Relaxed structures from a DFT study of Sc on Ga's site in Ga3AlP4 (P-43m)

They can include metastable forms and reference structures, such as a clean host or a free molecule. Learned potentials proposed many of the starting structures, and made any amorphous part.

A periodic cell (Al6Ga17P24Sc), relaxed in DD-RSH-CAM with forces of up to 0.19 eV/Å left:
48
Lattice="-5.4595 -5.4595 5.4595 -5.4595 5.4595 5.4595 -5.4595 0 -10.9189" pbc="T T T"
P -9.573 -1.385 -6.804
P -6.882 1.275 -6.752
Ga -8.163 -2.739 -5.471
Al -5.46 -0.03 -5.433
Ga -8.214 2.721 -5.447
P -9.498 -4.177 -4.161
P -6.815 -1.384 -4.071
P -9.567 1.36 -4.084
P -4.087 1.352 -4.103
P -12.277 4.098 -4.097
Sc -10.92 -2.713 -2.723
Ga -5.456 -2.728 -2.695
Ga -8.155 0.027 -2.728
Ga -2.728 -0.008 -2.73
Ga -10.917 2.732 -2.729
P -12.267 1.36 -1.374
P -6.794 1.383 -1.364
P -9.555 4.099 -1.362
P -4.092 -1.356 -1.346
P -9.483 -1.277 -1.281
Ga -8.163 -2.728 0.024
Al -10.911 0.032 0.028
Al -5.458 0.002 0.003
Ga -8.19 2.728 -0.005
P -12.262 -1.384 1.346
P -6.822 4.104 1.346
P -6.81 -1.354 1.38
P -9.559 1.389 1.385
P -4.089 1.353 1.355
Ga -10.899 -2.729 2.714
Ga -5.473 -2.729 2.745
Ga -13.622 -0.033 2.724
Ga -8.186 0.012 2.729
Ga -2.754 -0.035 2.734
Ga -5.458 2.732 2.694
P -6.827 -4.107 4.102
P -9.563 -1.352 4.078
P -12.284 1.352 4.104
P -6.813 1.39 4.074
P -4.1 4.077 4.072
Ga -8.21 -2.728 5.432
Al -5.463 0.031 5.432
Al -5.455 5.432 5.435
Al -10.916 0.002 5.457
Ga -8.183 2.728 5.464
P -6.889 -1.28 6.74
P -9.579 1.382 6.823
Ga -8.217 0.026 8.185

A periodic cell (Al6Ga17P24Sc, charge -1, net moment 1 μB), relaxed in DD-RSH-CAM with forces of up to 0.16 eV/Å left:
48
Lattice="-5.4595 -5.4595 5.4595 -5.4595 5.4595 5.4595 -5.4595 0 -10.9189" pbc="T T T"
P -9.569 -1.383 -6.798
P -6.878 1.273 -6.741
Ga -8.167 -2.755 -5.471
Al -5.455 -0.029 -5.429
Ga -8.212 2.709 -5.448
P -9.511 -4.171 -4.165
P -6.817 -1.39 -4.077
P -9.569 1.354 -4.086
P -4.085 1.356 -4.101
P -12.269 4.098 -4.095
Sc -10.924 -2.714 -2.714
Ga -5.458 -2.729 -2.699
Ga -8.155 0.023 -2.727
Ga -2.729 -0.011 -2.73
Ga -10.917 2.718 -2.729
P -12.266 1.352 -1.372
P -6.79 1.382 -1.363
P -9.561 4.098 -1.366
P -4.098 -1.353 -1.349
P -9.48 -1.277 -1.274
Ga -8.162 -2.726 0.02
Al -10.903 0.035 0.03
Al -5.454 0.003 0.006
Ga -8.19 2.737 -0.012
P -12.263 -1.381 1.339
P -6.805 -1.35 1.383
P -9.55 1.394 1.385
P -4.084 1.352 1.357
P -6.82 4.106 1.35
Ga -10.902 -2.722 2.707
Ga -13.631 -0.026 2.712
Ga -8.186 0.006 2.73
Ga -2.747 -0.032 2.741
Ga -5.456 2.731 2.697
Ga -5.469 -2.723 2.751
P -6.827 -4.105 4.098
P -9.569 -1.348 4.08
P -12.288 1.35 4.1
P -6.823 1.396 4.076
P -4.099 4.072 4.076
Ga -8.207 -2.726 5.434
Al -5.469 0.033 5.428
Al -5.458 5.435 5.431
Al -10.922 0.003 5.455
Ga -8.184 2.74 5.468
P -6.885 -1.283 6.733
P -9.581 1.382 6.821
Ga -8.215 0.021 8.18

A periodic cell (Al6Ga17P24Sc, charge +2), relaxed in DD-RSH-CAM:
48
Lattice="-5.4595 -5.4595 5.4595 -5.4595 5.4595 5.4595 -5.4595 0 -10.9189" pbc="T T T"
P -6.835 1.309 -6.769
P -9.465 4.008 -6.819
Ga -8.197 -2.697 -5.504
Al -10.764 -0.193 -5.49
Al -5.487 -0.017 -5.41
Ga -8.227 2.53 -5.269
P -9.886 -3.788 -4.251
P -11.531 -2.13 -4.242
P -6.841 -1.397 -4.072
P -4.139 1.374 -4.099
P -9.637 1.25 -4.001
Ga -2.785 -0.058 -2.816
Ga -5.486 -2.718 -2.674
Ga -8.173 -0.029 -2.668
Ga -10.938 2.747 -2.743
Sc -11.955 -1.731 -1.762
P -6.856 -4.11 -1.355
P -4.082 -1.373 -1.354
P -6.793 1.375 -1.384
P -9.601 4.111 -1.365
P -9.532 -1.339 -1.268
P -12.212 1.286 -1.343
Ga -8.192 -2.742 0.046
Al -5.427 0.018 -0.021
Ga -8.158 2.737 -0.044
Al -10.751 0.058 0.186
P -6.821 -1.318 1.329
P -4.046 1.376 1.313
P -12.358 -1.279 1.357
P -6.803 4.054 1.356
P -9.486 1.465 1.461
Ga -2.674 0.039 2.647
Ga -5.494 -2.685 2.671
Ga -13.843 0.166 2.744
Ga -5.441 2.66 2.702
Ga -10.904 -2.676 2.751
Ga -8.136 0.012 2.757
P -6.807 -4.198 3.918
P -3.987 -1.385 3.935
P -9.449 -1.378 4.134
P -6.72 1.268 4.17
Ga -8.038 -2.864 5.393
Al -10.933 -0.077 5.419
Ga -8.104 2.736 5.404
P -9.607 1.422 6.694
P -6.77 4.108 6.77
Ga -8.588 0.395 8.436
Al -10.932 0.003 10.819

A periodic cell (Al6Ga17P24Sc, charge +4), relaxed in DD-RSH-CAM:
48
Lattice="-5.4595 -5.4595 5.4595 -5.4595 5.4595 5.4595 -5.4595 0 -10.9189" pbc="T T T"
P -6.821 1.261 -6.851
P -9.518 4.079 -6.723
Al -10.832 -0.036 -5.538
Al -5.427 -0.007 -5.455
Ga -8.225 -2.595 -5.382
Ga -8.261 2.533 -5.311
P -10.356 -3.296 -4.253
P -11.927 -1.768 -4.326
P -6.774 -1.36 -4.066
P -4.053 1.317 -4.112
P -12.252 4.046 -4.098
P -9.609 1.235 -3.998
Ga -2.721 -0.1 -2.787
Ga -8.114 -0.011 -2.683
Ga -10.937 2.691 -2.713
Sc -11.949 -1.757 -1.74
P -9.496 -1.403 -1.389
P -4.073 -1.375 -1.358
P -6.764 1.372 -1.379
P -9.574 4.045 -1.359
P -12.267 1.325 -1.254
Ga -8.184 -2.777 0.009
Al -5.431 -0.003 -0.019
Al -0.109 0.052 0.045
Ga -8.109 2.706 -0.009
Al -10.724 0.069 0.111
P -12.194 -1.431 1.262
P -6.813 -1.359 1.3
P -6.764 4.069 1.344
P -9.439 1.407 1.43
P -4.08 1.351 1.354
Ga -2.704 -0.026 2.64
Ga -10.824 -2.778 2.724
Ga -5.502 -2.72 2.658
Ga -8.105 -0.03 2.736
Ga -10.867 2.725 2.74
Ga -5.434 2.711 2.719
Ga -13.379 -0.294 2.944
P -6.826 -4.147 3.975
P -4.071 -1.395 3.995
P -9.504 -1.362 4.077
P -6.757 1.333 4.107
P -12.247 1.363 4.081
Ga -8.219 -2.85 5.347
Al -10.891 -0.057 5.434
Ga -8.122 2.734 5.395
P -9.57 1.41 6.718
Ga -8.54 0.35 8.428

A periodic cell (Al6Ga17P24Sc, charge -2), relaxed in DD-RSH-CAM with forces of up to 0.16 eV/Å left:
48
Lattice="-5.4595 -5.4595 5.4595 -5.4595 5.4595 5.4595 -5.4595 0 -10.9189" pbc="T T T"
P -9.558 -1.379 -6.799
P -6.873 1.274 -6.729
Ga -8.165 -2.767 -5.472
Al -5.447 -0.028 -5.423
Ga -8.215 2.698 -5.447
P -9.527 -4.16 -4.171
P -6.815 -1.395 -4.082
P -9.571 1.347 -4.084
P -12.262 4.097 -4.093
Sc -10.927 -2.715 -2.703
Ga -5.462 -2.73 -2.696
Ga -8.157 0.016 -2.724
Ga -2.73 -0.016 -2.73
Ga -10.918 2.703 -2.727
P -12.266 1.343 -1.371
P -6.794 1.383 -1.363
P -9.565 4.097 -1.37
P -9.485 -1.279 -1.262
P -4.101 -1.349 -1.347
Ga -8.163 -2.725 0.019
Al -10.903 0.04 0.041
Al -5.457 0 0.006
Ga -8.194 2.744 -0.014
P -12.275 -1.375 1.339
P -9.543 -4.1 1.362
P -6.8 -1.349 1.387
P -4.082 1.35 1.352
P -9.545 1.398 1.39
P -6.82 4.109 1.352
Ga -10.91 -2.715 2.7
Ga -13.644 -0.011 2.71
Ga -8.185 -0.001 2.731
Ga -2.739 -0.022 2.739
Ga -5.453 2.733 2.695
Ga -5.461 -2.717 2.756
P -6.827 -4.103 4.093
P -9.576 -1.347 4.078
P -12.288 1.344 4.104
P -6.825 1.399 4.073
P -4.096 4.07 4.078
Ga -8.204 -2.723 5.431
Al -5.466 0.036 5.418
Al -5.463 5.437 5.423
Al -10.921 -0.002 5.457
Ga -8.179 2.75 5.468
P -6.872 -1.292 6.722
P -9.576 1.383 6.82
Ga -8.21 0.012 8.171

A periodic cell (Al6Ga17P24Sc, charge +3, net moment 1 μB), relaxed in DD-RSH-CAM with forces of up to 0.24 eV/Å left:
48
Lattice="-5.4595 -5.4595 5.4595 -5.4595 5.4595 5.4595 -5.4595 0 -10.9189" pbc="T T T"
P -6.843 1.295 -6.804
P -9.5 4.059 -6.742
Al -10.809 -0.072 -5.543
Ga -8.244 -2.61 -5.416
Al -5.465 0 -5.438
Ga -8.263 2.518 -5.305
P -11.813 -1.869 -4.352
P -10.236 -3.433 -4.281
P -6.795 -1.379 -4.066
P -4.083 1.325 -4.112
P -12.244 4.078 -4.106
P -9.635 1.244 -3.99
Ga -2.745 -0.093 -2.807
Ga -8.144 -0.025 -2.683
Ga -10.954 2.701 -2.716
Sc -11.925 -1.775 -1.796
P -4.083 -1.365 -1.351
P -6.781 1.367 -1.388
P -9.596 4.059 -1.352
P -9.523 -1.364 -1.334
P -12.26 1.321 -1.254
Ga -8.204 -2.755 0.024
Al -5.435 0.011 -0.012
Al -0.085 0.046 -0.002
Ga -8.128 2.704 -0.015
Al -10.721 0.07 0.134
P -12.22 -1.415 1.276
P -6.813 -1.357 1.312
P -4.067 1.376 1.331
P -6.775 4.061 1.341
P -9.457 1.431 1.453
Ga -2.697 0.018 2.641
Ga -10.838 -2.762 2.735
Ga -5.496 -2.713 2.678
Ga -8.108 -0.013 2.739
Ga -5.429 2.706 2.714
Ga -10.892 2.734 2.76
Ga -13.405 -0.272 2.948
P -6.83 -4.182 3.946
P -4.035 -1.373 3.957
P -9.489 -1.36 4.083
P -6.745 1.328 4.124
P -12.263 1.364 4.106
Ga -8.167 -2.848 5.336
Al -10.892 -0.057 5.44
Ga -8.115 2.748 5.402
P -9.568 1.415 6.72
Ga -8.539 0.359 8.439
